Simulation summary

tricalcium silicate (space group I4/mcm) | RS-DDH | calculated lowest direct band-gap energy E_dir: 6.893 eV
MgCuSTe (space group P4/mmm), at 1.5 GPa | PBEsol | n(589 nm): 1.912 | extinction coefficient at 589 nm: 0.776 | n(193 nm): 2.064 | extinction coefficient at 193 nm: 2.055
tungsten tantalum carbide W2Ta2C3 (space group C2/m) | HSE06 | V/N: 12 Å³ per atom
sodium gallium tungsten oxide NaGaW2O8 (space group P-3m1) | r²SCAN | E_f: -2.2 eV per atom